First-principles data

| Compound | Symmetry | Case | Method | Remark | Electron band mass [m_e] | lab value |
|---|---|---|---|---|---|---|
| trigonal Pb6SeTe5 | P-3m1, No. 164 | - | LAK | doubtful | 0.20 | - |
| 4H-SiC | - | -2.4% biaxial strain parallel to (0001) | DFT-PBE | - | 0.35 | unstrained SiC (4H, P63mc): electron mass = 0.36 m_e (300 K) |
| CdCl2-type NiCl2 | R-3m | - | LDA+U | doubtful | 1.77 | - |
| monoclinic SiGe | Pm, No. 6 | - | DFT-PBE | doubtful: the gap is so narrow that the bands may be inverted | 0.14 | - |
| Sn2SiGeO8 | Immm | +3% biaxial strain in the (001) plane, other dimensions held | DFT-PBE | - | 0.15 | - |
| tetragonal Cu2GaAlSe4 | I-4, No. 82 | -1.5% uniaxial strain parallel to [100] | DFT-PBE | - | 0.08 | - |
| tetragonal Sc2GaAlN4 | I4/mmm, No. 139 | - | DFT-PBEsol | doubtful | 0.26 | - |
| monoclinic ZrO2 | - | -4.5% equibiaxial strain in (001), other strain components zero | vdW-DF-cx | - | 1.22 | - |
| monoclinic ScAl3N4 | Cm, No. 8 | -1% biaxial strain parallel to (100) | vdW-DF2 | - | 1.10 | - |
| rhombohedral perovskite HgTiO3 | R-3c, No. 167 | +2% uniaxial strain parallel to [1-100] | mBJ | - | 0.63 | - |
| GeSiO4 | C2 | +2.4% biaxial strain in the (001) plane | DFT (LDA) | - | 1.06 | - |
| PbSnS2 | - | sheet, +1.5% biaxial strain in its plane | DFT-PBEsol | doubtful | 0.22 | - |
| cubic K3TeF | Pm-3m, No. 221 | - | DFT-PBE | - | 0.28 | - |
| monoclinic Sn2GeSi3N8 | Pm, No. 6 | - | DFT (LDA) | - | 0.34 | - |
| rhombohedral Li2TiWF12 | R-3m, No. 166 | -1.5% biaxial strain parallel to (0001) | PBE+D3(BJ) | doubtful | 7.00 | - |
| orthorhombic MgGeO2 | Amm2, No. 38 | - | PBE+D3(BJ) | - | 0.34 | - |
| Pb4Zr2Sb2O13 | Imm2 | at 6 GPa | DFT-PBE | - | 0.35 | - |
| α-Cs3Sb2Cl9 | P321, No. 150 | -2.25% biaxial strain parallel to (11-20) | DFT-PBE | - | 1.01 | - |
| monoclinic InSc3O6 | Cm, No. 8 | +1.2% biaxial strain parallel to (010) | DFT-PBE | - | 0.60 | - |
| hexagonal BeSc2P2S | P-6m2, No. 187 | - | DFT-PBE | - | 0.62 | - |
| tetragonal RbTcO4 | I4_1/a, No. 88 | at a pressure of 3 GPa | BLYP | - | 2.16 | - |
| orthorhombic Ti2N2O | Cmc2_1, No. 36 | -1% biaxial strain parallel to (100) | DFT-r2SCAN | - | 0.95 | - |
| Cs2Pb2Cl3Br3 | Pmm2 | - | DFT-PBEsol | doubtful: the result may have an error that comes from the set-up or the analysis | 0.33 | - |
| monoclinic HfZr2O6 | C2, No. 5 | -3% uniaxial strain parallel to [001] | DFT-PBE | - | 0.65 | - |
| monoclinic GaAlS3 | Cc, No. 9 | -1.5% biaxial strain parallel to (001) | DFT-PBEsol | - | 0.29 | - |
| InGaN2 | Cm | -1.5% uniaxial strain along [001] | revPBE+D3(BJ) | - | 0.08 | - |
| monoclinic GeSi3O8 | C2/m, No. 12 | +1% uniaxial strain parallel to [001] | DFT (LDA) | - | 0.48 | - |
| monoclinic HfZrO4 | Pc, No. 7 | -4.5% biaxial strain parallel to (001) | BLYP | - | 1.05 | - |
| κ-Al2O3 | - | - | DFT-r2SCAN | - | 0.39 | - |
| cubic perovskite KNiF3 | Pm-3m | +2.4% uniaxial strain along [110] | DFT-PBE | doubtful | 2.30 | - |
| monoclinic NaMg4LaSb4 | P2/m, No. 10 | with the lattice vectors of NaMg4LaBi4 | DFT-r2SCAN | - | 0.37 | - |
| InGa5P3As3 | P3m1 | at 4.5 GPa | DFT-PBEsol | - | 0.06 | - |